Task: estimate the optB88-vdW result for NbSe$_{2}$ [P6$_{3}$/mmc].
Answer: density of states within about 0.2 eV of the Fermi level 0.961 states/eV per atom

Task: estimate the PBE result for the PtNiGe$_{2}$(0 1 0) surface [P2$_{1}$/m] (5.4 Å film).
Answer: density of states within about 0.2 eV of the Fermi level 0.544 states/eV per atom

Task: estimate the r2SCAN result for the HfZrTiN$_{3}$(0 1 0) surface [Imm2] (6.7 Å film).
Answer: density of states within about 0.2 eV of the Fermi level 0.368 states/eV per atom

Task: estimate the PBEsol result for the La$_{2}$Ni$_{2}$I(11$\bar{2}$0) surface [P$\bar{6}$m2] (8.1 Å film).
Answer: density of states within about 0.2 eV of the Fermi level 1.139 states/eV per atom

Task: estimate the PW91 result for δ-TiH2 [Fm-3m].
Answer: density of states within about 0.2 eV of the Fermi level 0.588 states/eV per atom and mean Fermi velocity 1.886 10⁵ m/s

Q: What does PBEsol give for the MgAl(10$\bar{1}$0) surface [R$\bar{3}$m] (8.8 Å film)?
A: The density of states within about 0.2 eV of the Fermi level is 0.434 states/eV per atom.

Task: estimate the LDA result for a sheet of Ge$_{2}$P$_{2}$Te [P$\bar{3}$m1] (3 layers).
Answer: density of states within about 0.2 eV of the Fermi level 0.400 states/eV per atom

Task: estimate the PBE result for the TiS(11$\bar{2}$0) surface [P$\bar{6}$m2] (4.9 Å film).
Answer: density of states within about 0.2 eV of the Fermi level 1.037 states/eV per atom

Q: What does PBEsol give for a sheet of Fe$_{2}$SSe [P4mm] (3 layers) (remark: doubtful)?
A: The density of states within about 0.2 eV of the Fermi level is 0.628 states/eV per atom.

Task: estimate the PBE result for the (010) surface of TiMo2 [P21/m] (6.6 Å film).
Answer: density of states within about 0.2 eV of the Fermi level 1.092 states/eV per atom

Task: estimate the PBE result for the HfZrSi$_{4}$(1 0 0) surface [Pmma] (7.3 Å film).
Answer: density of states within about 0.2 eV of the Fermi level 0.412 states/eV per atom

Task: estimate the PBE result for the MgIn$_{5}$(10$\bar{1}$0) surface [P$\bar{6}$2m] (15.1 Å film) (remark: doubtful: the k-mesh, or the interpolation on it, may be too coarse).
Answer: density of states within about 0.2 eV of the Fermi level 0.443 states/eV per atom

Task: estimate the r2SCAN result for the (110) surface of L10 CuNi [P4/mmm] (15.7 Å film) (remark: doubtful).
Answer: density of states within about 0.2 eV of the Fermi level 1.128 states/eV per atom

Task: estimate the PBE result for the PtNiSi$_{2}$(1 0 0) surface [Pmn2$_{1}$] (7.0 Å film).
Answer: density of states within about 0.2 eV of the Fermi level 0.441 states/eV per atom

Q: What does PBEsol give for the TaMoN$_{2}$(10$\bar{1}$0) surface [P$\bar{3}$m1] (10.0 Å film)?
A: The density of states within about 0.2 eV of the Fermi level is 0.422 states/eV per atom.

Task: estimate the LDA result for a sheet of HfSeTe [P3m1] (2 layers).
Answer: density of states within about 0.2 eV of the Fermi level 0.232 states/eV per atom

Q: What does r2SCAN give for a (11-20) film of PtNiAl3 (about 8 Å thick, with Co for the outermost Al)?
A: The density of states within about 0.2 eV of the Fermi level is 0.492 states/eV per atom, the spin polarisation near the Fermi level is -37.25 % and the largest spin moment on one atom is 2.049 μB.

Task: estimate the PBEsol result for ZrTi2N3 [Immm].
Answer: density of states within about 0.2 eV of the Fermi level 0.400 states/eV per atom

Task: estimate the PBEsol result for the CoTiO$_{3}$(0001) surface [R$\bar{3}$] (9.2 Å film).
Answer: density of states within about 0.2 eV of the Fermi level 0.711 states/eV per atom, spin polarisation near the Fermi level -100 % and largest spin moment on one atom 2.410 μB

Task: estimate the WC result for the (111) surface of Ni [Fm-3m] (12.2 Å film).
Answer: density of states within about 0.2 eV of the Fermi level 1.797 states/eV per atom, spin polarisation near the Fermi level -80.37 % and largest spin moment on one atom 0.720 μB

Q: What does PBE give for the PdS$_{2}$(0 1 0) surface [Pbca] (11.2 Å film) (remark: doubtful)?
A: The density of states within about 0.2 eV of the Fermi level is 0.212 states/eV per atom.

Task: estimate the r2SCAN result for the TiTaGe$_{2}$Si$_{2}$(1 0 0) surface [C2] (6.4 Å film).
Answer: density of states within about 0.2 eV of the Fermi level 0.505 states/eV per atom

Task: estimate the PW91 result for a (001) film of Nb3Au2 (about 8 Å thick, with Zn for the outermost Au).
Answer: density of states within about 0.2 eV of the Fermi level 1.003 states/eV per atom

Task: estimate the PBE result for the (010) surface of Mg3ZnIn2 [P-62m] (5.0 Å film).
Answer: density of states within about 0.2 eV of the Fermi level 0.442 states/eV per atom